First-principles data

thermal ALD of RuAl on Al-terminated RuAl(100) from [RuCl2(CO)3]2, then Al(CH3)3, doses: 10 Pa for 2 s then 100 Pa for 10 s, with 5 s purges
functional: a mean-field microkinetic model on r²SCAN+rVV10//rev-vdW-DF2 (worse than guessing on published processes)
remark: this model missed its lab check; growth from the precursor alone may be false; the model has no sink for the precursor's carbon, so any that stays limits growth; saturation is unsure, as dense layers rebuild the surface; no growth of RuAl, with solid C favoured; that may be false, as this functional puts deposition too far uphill
net number of Al atoms deposited per unit area per cycle at 100 °C: 0.00 atoms/nm²
net number of Ru atoms deposited per unit area per cycle at 100 °C: 0.00 atoms/nm²
net number of Al atoms deposited per unit area per cycle at 200 °C: 0.00 atoms/nm²
net number of Ru atoms deposited per unit area per cycle at 200 °C: 0.00 atoms/nm²

surface of dried amorphous SiO₂, with exposed Si atoms under strain and 1.4 free OH per square nanometre, O atom (bonded to P, and to Si of the surface) of intact adsorbed BuPO3H2, areal coverage of 0.69 per square nanometer
functional: PBEsol ΔSCF on r²SCAN+rVV10 geometries
remark: not checked against measurements; one small patch, and a learned potential made the glass; the surface is metastable, as it has a lower form; at best metastable, as a reacted form is lower
core-level O 1s binding-energy shift (relative to O bonded to P in gaseous BuPO3H2): 2.23 eV

adsorbed N₂H₄ on Ru(0001)
functional: rev-vdW-DF2
nearest surface Ru distance from adsorbate N: 2.19 Å
r(N–H) within the adsorbate: 1.03 Å
N–N bond length in the adsorbate: 1.48 Å

dissociative attachment of a free electron to SeI₃ (gas phase, products SeI₂⁻ and I)
functional: r²SCAN-D4//ωB97X-D3(BJ)
remark: not checked against measurements
thermodynamic threshold (T = 0 K): -1.98 eV

solid Ni(C7H14NS2)2 (C7H14NS2 has SMILES CCCCN(CC)C(=S)[S-]), molecular solid, space group: P21/c, formula units per primitive cell: 2
functional: rev-vdW-DF2
mass per unit volume: 1.465 g cm⁻³
cell edge length parallel to the unique axis: 8.340 Å
lowest Γ-point optical phonon wavenumber: 24 cm⁻¹

one additional Cl atom incorporated in an amorphous Ti₃₅Si₂₂N₄₃ matrix, mean value for the set of cells
functional: DFT (r2SCAN)
remark: not checked against measurements; a most stable site has a host atom moved to another place, and a lower one may have been missed; the glass itself settled at a site, which makes this unsure; a learned potential made the glass
zero-point correction to the solution energy at the most stable site (from Cl2 gas): 0.02 eV

amorphous SiOCN with 11% H (modelled as Si40O40N18C10H14), one H2O molecule, at one cell's bottleneck, in a ring of 7 Si, 2 N and 5 O atoms, centred 1.33 Å from the nearest atom of the undisturbed glass, closest contact H to O 1.40 Å
functional: rev-vdW-DF2 on r²SCAN+rVV10 geometries
remark: not checked against measurements; the glass is a bond-switching model; for the intact gas, which may also react with the glass
energy barrier for permeation from the gas phase to the highest saddle point on the most favourable path through the glass: 0.71 eV
overall diffusion barrier along the optimal minimum-energy path (MEP) through the glass, referenced to the lowest-energy site: 1.31 eV

diamond cubic Si [Fd-3m], Al on Si's site next to N on Si's site, in its lowest form at each charge
functional: hybrid DFT (HSE06)
(0/−1) CTL above the VBM: 1.09 eV
pressure coefficient of ε(0/-1) − EV: 52 meV/GPa
rate of change with pressure of EC − ET for the (0/-1) level: -69 meV/GPa

all-amorphous SiO₂-on-InGaZnO₄ stack, interstitial H (charge +1; 6.0 Å into the amorphous InGaZnO4 from the interface; nearest its centre are H at 0.0 Å, O at 1.0 Å and O at 1.9 Å) in a stack
functional: PBEsol on HSE06 geometries
remark: atoms' shifts narrowly missed their lab check; one small model of the interface
initial-state Ga 2p BE with the defect minus that without it, for one atom 2.8 Å from the defect center: 0.32 eV
change in O 1s binding energy on introducing the defect (initial-state model, single atom, lower in value of 2 kinds of site 2.8 Å from the defect centre): 0.15 eV
defect-induced O 1s core-level binding energy shift (initial-state approximation, single atom at 2.8 Å from the defect centre, higher-valued of 2 groups there): 0.46 eV
initial-state Ga 2p BE with the defect minus that without it, for one atom 2.9 Å from the defect center: 0.28 eV
initial-state In 3d BE with the defect minus that without it, for one atom 3.0 Å from the defect center: 0.46 eV
initial-state O 1s BE with the defect minus that without it, for one atom 3.0 Å from the defect center: 0.16 eV

boron nitride (BN) [No. 216], B-site Cu
functional: DD-RSH-CAM
remark: this method missed its lab check
maximum stable charge state: 1 e
minimum stable charge state: -2 e

amorphous Al2O3 with 7.2 OH per nm², reaction MoCl5 → MoCl4* + Cl* at a full inhibitor layer of 1,3-diisopropylimidazol-2-ylidene (bound by IiPr → IiPr*; 0.9 per nm²), 1.11 nm² cell
functional: HSE06-D3(BJ)//r²SCAN+rVV10
remark: not checked against measurements; from a constrained structure, not a true saddle; one patch of a glass that a learned potential made; the slab has a lower form
apparent barrier (transition state vs. separated reactants): -1.21 eV
activation energy from the adsorbed state: 0.96 eV
ΔETS = ETS(with inhibitor) − ETS(without inhibitor), best site on each surface: 0.75 eV

CN/Co(0001), in-plane cell area 0.85 nm²
functional: RPBE//rev-vdW-DF2
remark: not checked against measurements; at best metastable in rev-vdW-DF2
mean energy of formation per adspecies at a surface density of 10.6 nm⁻², relative to CH₄(g), NH₃(g) and H₂(g): 3.50 eV
mean energy of formation per adspecies at a surface density of 11.8 nm⁻², relative to CH₄(g), NH₃(g) and H₂(g): 3.66 eV

bare W(110), ordered monolayer of the phosphonic acid C10H6F17O3P (R-PO(OH)2 → RPO3H* + ½ H2, R = 1H,1H,2H,2H-perfluorodecyl)
functional: BEEF-vdW on rev-vdW-DF2 geometries
remark: not checked against measurements; a small difference, which magnifies errors
energy change per molecule added on taking the packing density from 2.36 to 2.83 per nm² (negative if energy is released): -2.5 eV
energy change per molecule added on taking the packing density from 2.83 to 3.54 per nm² (negative if energy is released): -4.4 eV

HfB2 [P6/mmm], Cu on B's site
functional: DFT (r2SCAN)
q_Bader(Cu): -0.89 e
Cu magnetic moment: 0.0 μB
relaxation volume: 9.2 Å^3
shortest Cu-B interatomic distance: 1.95 Å

gas-phase abstraction reaction of H atoms with WO₂Cl₂ to give WO₂Cl and HCl
functional: PBE0-D3(BJ)//ωB97X-D3(BJ)
remark: the same calculation in ωB97M-V missed its lab check on activation energies; the saddle lies below the separated products; strong spin-orbit coupling is left out
activation enthalpy ΔH‡ at 298 K for the doublet pathway from isolated reactants: 12.4 kJ mol⁻¹

the gas-phase reaction Si(NMe2)3(OtBu) → Si(NMe2)3 + OtBu
functional: a collision-limit estimate on r²SCAN-D4//PBE0-D3(BJ)
remark: not checked against measurements
common logarithm of an upper bound on the high-pressure-limit rate constant in s⁻¹ at 200 °C: -30.8
common logarithm of an upper bound on the high-pressure-limit rate constant in s⁻¹ at 300 °C: -21.7
common logarithm of an upper bound on the high-pressure-limit rate constant in s⁻¹ at 400 °C: -15.4